Calculated properties

At the EAM (force field) level, Fe8Co4Ni3Pd in Pmm2 shows an elastic Debye temperature θ_D of 332.4 K. According to PBE, LiBaPdH3 in P63/mmc has an elastic Debye temperature θ_D of 254.5 K. According to GFN1-xTB (tight binding), Ga4AlP4As in Cm, monoclinic has an elastic Debye temperature θ_D of 368.4 K. At the rigid-ion Morse (force field) level, SnSi2GeO8 in P2, monoclinic (remark: doubtful: it relaxed to a cell whose proportions differ from the given one's by over 8%) shows an elastic Debye temperature θ_D of 692.0 K. At the PET-OMat-S (machine-learned potential) level, BaMg2PbSb in Pmm2, orthorhombic shows an elastic Debye temperature θ_D of 177.6 K. At the SevenNet-l3i5+D3(BJ) (machine-learned potential) level, RbAlHf2S5O in Amm2 shows an elastic Debye temperature θ_D of 312.8 K. According to PBE, TaW2CN2 in Amm2, orthorhombic has an elastic Debye temperature θ_D of 586.3 K. According to r2SCAN, NaLiNb2O6 in R3, rhombohedral has an elastic Debye temperature θ_D of 450.5 K. At the PET-OMat-S (machine-learned potential) level, ordered Zn0.75Cd0.25Te in P-43m, cubic shows an elastic Debye temperature θ_D of 193.5 K. At the PBE level, TiSiC2 in R3m, rhombohedral shows an elastic Debye temperature θ_D of 647.8 K. At the PBEsol level, GaAlS3 in C2/m shows an elastic Debye temperature θ_D of 394.4 K. At the PET-OMAD-S+D3(BJ) (machine-learned potential) level, GaAl4P5 in Imm2 shows an elastic Debye temperature θ_D of 481.7 K.